First-principles data

Task: estimate the DD-RSH-CAM result for the platinum interstitial (Pt$_{i}$) in ordered In$_{0.25}$Al$_{0.75}$As (P-43m, cubic) (alloy with an ordered atomic arrangement) (remark: a lower state may be missing; spin-orbit coupling matters here, and is left out; less sure for a partly filled d or f shell; a charge may not be stable; this method missed its lab check).
Answer: (0/-1) acceptor level above the valence band 2.18 eV and (0/-1) acceptor level below the conduction band 0.07 eV